Computed values

According to HSE06@PBE, a 2D slab of hexagonal Hg3AsSe4I (P63mc, No. 186) (layer count 2) (remark: doubtful) has a CBM depth below vacuum of 3.8 eV.